Computed values

DD-PBE0 on r2SCAN+rVV10 geometries run on rutile-structured TiO₂ with Ti-site Si substitution (2 in 8 f.u.), single stress-free SQS cell, Cm (remark: not checked against measurements) finished: calculated bandgap = 3.3 eV
harmonic transition-state theory on RPBE//rev-vdW-DF2 run on H loss from cyclo[C(CH)CHCHCHCH]* to the surface, giving cyclo[C(C)CHCHCHCH]* + H*, on Ru(0001) finished: log10(k_f/s⁻¹) at 200 °C = 9.9, log10(k_f/s⁻¹) at 300 °C = 10.5, log10(k_f/s⁻¹) at 400 °C = 10.9, log10 of the reverse rate coefficient in s⁻¹ per surface site at 300 °C, for unit coverages of the reacting species = 7.8
r2SCAN + harmonic transition-state theory run on Ga dangling bond back-bonded to three N atoms near the interface of Si₃N₄ on the polar faces of GaN, 0.6 Å into the GaN from interface 1, the Ga face, (0001), of GaN against Si3N4, total charge 0, reaction: Ga• + H2 → Ga-H + H (remark: one path at one site in one model; the released atom ends up bonded, not free; the H2 is bound to the site; only H's modes are counted; no tunnelling; not checked against measurements) finished: forward H/D kinetic isotope effect at 125 °C = 3.1, forward H/D kinetic isotope effect at 400 °C = 2.2, k_H/k_D for the reverse reaction at 125 °C = 5.7, k_H/k_D for the reverse reaction at 400 °C = 2.8
RPBE//rev-vdW-DF2 run on the reaction SiCl3F* → SiCl3* + F* on Si-terminated Mo3Si(110) (remark: DFT didn't follow the whole path) finished: apparent activation barrier, referenced to the gas-phase reactant = 0.96 eV
LAK + Boltzmann transport with a constant mean free path run on Mg2Ga in P-62c, r2SCAN structure (remark: the same calculation in r2SCAN missed its lab check) finished: ordinary Hall coefficient R_0 at 295 K in a weak field parallel to a (negative for electron-like carriers) = 0.668 ×10⁻¹⁰ m³/C, normal Hall coefficient at 295 K in a weak magnetic field parallel to c (negative for n-type conduction) = 3.23 ×10⁻¹⁰ m³/C, orientationally averaged weak-field ordinary Hall coefficient at 295 K = 1.52 ×10⁻¹⁰ m³/C
rev-vdW-DF2//r2SCAN+rVV10 run on SiCl4 adsorbed on Si(100)-(2×1), with one Cl on each dimer atom, coverage 0.85 per nm², intact (remark: not checked against measurements) finished: adsorbate binding energy E_b (more negative = stronger binding) = -0.26 eV
r2SCAN+rVV10 run on one Ar atom on free-standing monolayer h-BN with a six-atom hole (one ring) whose 6 rim atoms each carry one H, at the transition state for passing through finished: distance d from the membrane midplane = 0.15 Å, distance to the defect center projected onto the sheet plane = 0.06 Å, Bader charge on Ar = -0.01 e, shortest distance between the guest Ar and the H atoms of the sheet = 2.14 Å, pore dilation (average lateral displacement of the closest sheet atoms away from the guest species) = 0.18 Å, displacement of the most displaced sheet atom = 1.47 Å
DFT (r2SCAN) run on Si₂ON₂ in Cmc2₁, La dopant on a Si site (remark: this charge state isn't settled) finished: nearest-neighbour La–O distance, charge state +3 = 2.20 Å, La off-site displacement, q = +3 = 2.48 Å, nearest-neighbour La–O distance, charge state +1 = 2.13 Å, La off-site displacement, q = +1 = 1.91 Å